Simulation summary

Compound  Space group  Case  Theory  Remark  Result
tetragonal diarsenic pentoxide  -  Mo_As, site 4a at 0.1 0.1 0, in equilibrium with the phases into which the crystal would decompose  r2SCAN with HSE06 band edges  -  E_f(q = +1, E_F = E_VBM) -1.63 eV; E_f(q = 0, E_F = E_VBM) 1.03 eV; E_f(q = -1, E_F = E_VBM) 4.77 eV
La4N2Se3  C2/c  interstitial N, in the growth that favours it most  r2SCAN+rVV10 with HSE06 band edges  further charges may be stable  E_f(q = +3, E_F = E_VBM) -0.37 eV; E_f(q = +2, E_F = E_VBM) 0.56 eV; E_f(q = +1, E_F = E_VBM) 1.26 eV; E_f(q = 0, E_F = E_VBM) 2.58 eV; E_f(q = -1, E_F = E_VBM) 3.98 eV; E_f(q = -2, E_F = E_VBM) 6.43 eV
BaAl₂P₄O₁₄  P1̄  N_O, site 2i at 0.32 0.37 0.24, in the growth that favours it most  r2SCAN with HSE06 band edges  -  E_f(q = +3, E_F = E_VBM) 1.29 eV; E_f(q = +2, E_F = E_VBM) 1.20 eV; E_f(q = +1, E_F = E_VBM) 1.71 eV; E_f(q = 0, E_F = E_VBM) 2.60 eV; E_f(q = -1, E_F = E_VBM) 5.83 eV
Pb5Zr4TiO15  Cm  Ti vacancy, in the growth that favours it most  r2SCAN with HSE06 band edges  further charges may be stable  E_f(q = +1, E_F = E_VBM) 3.40 eV; E_f(q = 0, E_F = E_VBM) 4.02 eV; E_f(q = -1, E_F = E_VBM) 5.18 eV; E_f(q = -2, E_F = E_VBM) 6.54 eV; E_f(q = -4, E_F = E_VBM) 8.03 eV